{"formula": "Cl2 Hg1", "sg": "No. 62", "measured": "cohesive energy = 529 kJ/mol, or 1.828 eV per atom (enthalpy of atomisation at 298.15 K)", "xc": "r²SCAN+rVV10", "cohesion energy [eV per atom]": 1.97}
{"formula": "NiNb2O6", "sg": "Pbcn", "xc": "r²SCAN+rVV10", "cohesion energy [eV per atom]": 6.55}
{"formula": "Br2 Co1", "sg": "No. 164", "measured": "cohesive energy = 2.99 eV per atom (heats of formation)", "xc": "r²SCAN", "cohesion energy [eV per atom]": 3.11}
{"formula": "face-centered cubic Rh", "measured": "cohesive energy = 133.1 kcal/mol (sublimation enthalpy at 298 K)", "xc": "r²SCAN+rVV10", "cohesion energy [eV per atom]": 5.82}